DFT results

Formula & Symmetry & Theory & Remark & Result \\
\hline
Na5TlBr6 & C2/m & r²SCAN+rVV10 & - & thallium 6s occupation number per atom 1.9; mean energy of the filled thallium 6s states measured from the valence band edge -3.31 eV; thallium 6p occupation number per atom 0.9; bromine 4p occupation number per atom 5.7; mean energy of the filled bromine 4p states measured from the valence band edge -1.80 eV \\
K$_{2}$AgPu$_{2}$S$_{6}$ & C2/m, #12 & r²SCAN+rVV10 & - & Ag magnetic moment -0.21 μB; Pu magnetic moment 3.98 μB \\
La$_{2}$Pd$_{3}$PtGe$_{4}$ & P$\bar{4}$m2, #115 & r2SCAN & - & ρλ along the worst axis 32.9 ×10⁻¹⁶ Ω m² \\
Ti$_{3}$CP & Cmcm, #63 & r2SCAN & - & ρλ along the worst axis 28.7 ×10⁻¹⁶ Ω m² \\
BiAs$_{3}$Se$_{6}$ & P2$_{1}$/m, #11 & r²SCAN+rVV10 & - & elastic modulus c$_{11}$ 56.7 GPa; elastic modulus c$_{12}$ 23.9 GPa; elastic modulus c$_{13}$ 17.2 GPa; elastic modulus c$_{22}$ 94.8 GPa; elastic modulus c$_{23}$ 13.9 GPa; elastic modulus c$_{33}$ 31.5 GPa \\
Ti$_{3}$Co$_{4}$Ge$_{4}$ & Immm, #71 & r2SCAN & - & mean Ti Bader volume 10.5 Å3; mean Co Bader volume 12.7 Å3; mean Ge Bader volume 17.1 Å3 \\
InAlO$_{3}$ & R$\bar{3}$, #148 & r2SCAN & - & shear modulus 97.6 GPa; E 254 GPa; negative ratio of transverse to axial strain 0.30; density 6.00 g cm⁻³; bulk modulus B 209 GPa; A$_{U}$ 0.53 \\
SrLaGa & Pnma, #62 & r2SCAN & - & lanthanum 5d occupation number per atom 2.4; centroid of the occupied La 5d PDOS (E$_{F}$ = 0) -1.51 eV; lanthanum 4f occupation number per atom 0.1; centroid of the occupied La 4f PDOS (E$_{F}$ = 0) -0.86 eV; gallium 4s occupation number per atom 1.3; centroid of the occupied Ga 4s PDOS (E$_{F}$ = 0) -5.74 eV \\
InHf$_{3}$F$_{15}$ & R$\bar{3}$c, #167 & r2SCAN & - & conduction-band density-of-states effective mass 1.8 m₀; effective density of states in the conduction band at 300 K 6.2e+19 cm^-3; E$_{CB2}$ − E$_{CB1}$ 0.06 eV; hole effective mass m$_{h}$* 21 m₀; valence-band density-of-states effective mass 21 m₀; VB effective density of states at 300 K 2.4e+21 cm^-3 \\
RbPSe$_{6}$ & Pca2$_{1}$, #29 & r²SCAN+rVV10 & - & rubidium 4p occupation number per atom 6.0; mean energy of the filled rubidium 4p states measured from the valence band edge -10.22 eV; phosphorus 3p occupation number per atom 3.0; selenium 4p occupation number per atom 4.3; mean energy of the filled selenium 4p states measured from the valence band edge -2.36 eV \\
TlFe$_{2}$Br$_{6}$ & C2, #5 & r²SCAN+U+rVV10 & - & volume per atom 34.4 Å³ per atom \\
marcasite-type RuN$_{2}$ & - & r2SCAN & - & ruthenium 4d occupation number per atom 6.5; centroid of the occupied Ru 4d PDOS (E$_{F}$ = 0) -2.28 eV; nitrogen 2p occupation number per atom 3.4; centroid of the occupied N 2p PDOS (E$_{F}$ = 0) -5.51 eV \\
Mg$_{2}$ZrO$_{4}$ & C2/m, #12 & r2SCAN & - & band gap pressure coefficient 17.5 meV/GPa; theoretical bandgap volume deformation potential α$_{V}$ -2.40 eV; theoretical V(∂E$_{g}$^dir/∂V) -2.40 eV; bulk modulus B 138 GPa \\
Ca6MgAg & I4/mmm & r2SCAN & - & free-carrier plasma energy without interband screening 4.13 eV; first (lowest) plasmon energy 9.27 eV; plasmonic figure of merit −ε′/ε″ at 633 nm 2.1; solar absorptivity of the opaque material 26 %; visible transmittance T$_{vis}$ at a film thickness of 10 nm 63 %; spectral width of the indefinite-permittivity range 0.00 eV \\
C$_{14}$H$_{6}$CuN$_{7}$ & C222$_{1}$, #20 & r²SCAN+rVV10 & - & copper 3d occupation number per atom 9.6; mean energy of the filled copper 3d states measured from the valence band edge -0.60 eV; carbon 2p occupation number per atom 2.4; mean energy of the filled carbon 2p states measured from the valence band edge -5.54 eV; nitrogen 2p occupation number per atom 3.6; mean energy of the filled nitrogen 2p states measured from the valence band edge -4.39 eV \\
NdBrF$_{2}$ & R$\bar{3}$m, #166 & HSE06 & 4f levels left out & theoretical direct gap E$_{g}$^dir 6.24 eV \\